Calculated properties

formula & space group & case & functional & remark & result \\
\hline
reaction Ni(EtCp)2* → Ni(EtCp)* + (EtCp)* on Ni/Si-terminated NiSi(111) precovered with 3.9 I per nm² & - & slab cell with a surface area of 1.54 nm² & optB88-vdW//rev-vdW-DF2 & the same calculation in rev-vdW-DF2 missed its lab check on clean surfaces' barriers; the barrier may be too high, as the path starts above the reactants' lowest state; the clean surface's value is doubtful & energy of the transition state less that on the clean surface, both relative to the gas 0.89 eV \\
SiH3SiHSiH3 adsorbed on Si-terminated TaSi2(10-12) precovered with 7.9 CH3 per nm² & - & 1.53 nm² cell & r2SCAN+rVV10//rev-vdW-DF2 & the same calculation in rev-vdW-DF2 missed its lab check on clean surfaces; the surface itself rearranges; the layer rearranges into a higher form than its reference, and a lower one may exist; an adsorbed state may be short-lived; the layer has a lower arrangement that the search missed & formation energy (against SiH4(g) and H2(g)) 0.02 eV \\
clean monoclinic HfO2(001) & - & ordered monolayer of the carboxylic acid C7HF5O2 (R-COOH → RCOO* + H*, R = pentafluorophenyl, H* on a surface anion) & optB88-vdW on rev-vdW-DF2 geometries & not checked against measurements; the surface may rebuild to a lower form; a small difference, which magnifies errors; at one density or more, includes a rearrangement of the surface & reaction energy per added molecule (on going from 2.53 to 3.79 per nm², negative if favourable) -2.8 eV \\
hexagonal Pd2Si & P-62m & vacancy-mediated Os diffusion, occupying the Pd lattice site, associated with a missing Pd atom & RPBE on r2SCAN geometries & the same calculation in r2SCAN missed its lab check & activation energy of diffusion at a fixed vacancy concentration 1.30 eV \\